Task: estimate the HSE06 result for an interstitial Pt atom (Pt<sub>i</sub>) in gallium arsenide (GaAs) (charge +1, spin 1/2, about C1 symmetry, nucleus: As with 4 Ga at 2.46 to 2.54 Å and 1 Pt at 2.62 Å, 4.28 Å from the atom with the most spin) (remark: the isotropic part lacks core polarization; in a test radical the isotropic part was over 25% off the all-electron value).
Answer: arsenic-75 hyperfine tensor eigenvalue with the smallest absolute value -15.0 MHz, arsenic-75 hyperfine tensor eigenvalue with the middle absolute value -20.1 MHz and ⁷⁵As hyperfine principal component A<sub>zz</sub> (largest in magnitude) 35.3 MHz